At the DFT (PBEsol) level, MgCo6GaC2 (Fm-3m) (+3% uniaxial strain along [111]) shows a magnetic moment of 0.09 μB per atom.
According to AM05, NbCo2 (P63/mmc) has a magnetic moment of 0.26 μB per atom.